freestanding (100)-oriented film of rocksalt MgO (Fm-3m, 7 cation layers thick), 3×3 cell, bare, doped with 1 Ca for Mg per 79 Å² cell, dopants in the second cation layer by r²SCAN+rVV10 (remark: not checked against measurements) -> mean effective coordination number of Ca 6.0, mean bond length of Ca 2.217 Å, mean Bader charge of Ca 1.46 e, mean change in the bond vectors far from the dopants 0.00 Å